Calculated properties

compound  space group  system  method  remark  result  experimental value
3R-TaS2  -  nanosheet, 2 layers  PBE+D3(BJ)  -  mean NN distance 2.470 Å; out-of-plane distance between the outermost atoms 9.127 Å; average spacing between adjacent layers 5.984 Å  -
AlN  F-43m  -  DFT-r2SCAN  -  formation energy per atom -1.61 eV atom⁻¹  AlN (wurtzite, P63mc): formation enthalpy -318.4 kJ/mol, or -1.65 eV/atom (300 K)
cubic Li2S  -  (111) slab, 16.5 Å film  DFT-PBEsol  -  EA 1.22 eV  -
CrAsBr  P3m1  -  rev-vdW-DF2  -  a-axis length 3.635 Å; lattice constant c 5.711 Å  -
tetradymite-type Sb2SeTe2  R-3m  -  DFT (LDA)  -  theoretical highest occupied to lowest unoccupied eigenvalue gap 0.052 eV  -
ordered Cd0.5Zn0.5AsS3  C2  -  PBE+D3(BJ)  -  D_calc 4.025 g/cm3; mean NN distance 2.272 Å; a-axis length 6.178 Å; lattice parameter b 10.71 Å; lattice constant c 6.801 Å; cell angle beta (conventional cell) 107.6 deg  -
ordered In0.5Ga0.25Al0.25Sb  P3m1  (11-20) slab, 11.2 Å film  DFT-r2SCAN  -  EA 3.81 eV  -
CuAu-ordered Ga2PAs  P-4m2  neutral As vacancy, under +1% of biaxial strain in the (001) plane, 32-atom cell, from the pure elements  WC  doubtful: it includes the strain energy of another functional's geometry  formation energy 3.49 eV  -
ordered Ge1.5Sn1.5N4  P-6  -  AM05  doubtful: it includes the strain energy of another functional's geometry  formation energy per atom 0.16 eV atom⁻¹  -
ZrSnSe3Te  P3m1  Bi at the Sn position (BiSn), 1 in 4  SevenNet-l3i5 (machine-learned potential)  doubtful: it includes the strain energy of another functional's geometry  substitution energy E_sub 0.38 eV  -
La2TeI2  R-3m  -  r²SCAN+D3(BJ)  doubtful: it includes the strain energy of another functional's geometry  formation energy per atom -1.90 eV atom⁻¹  -
TiVO4  P-42_1m  (100) slab, 9.1 Å film  DFT-PBEsol  doubtful  work function Φ 5.57 eV  -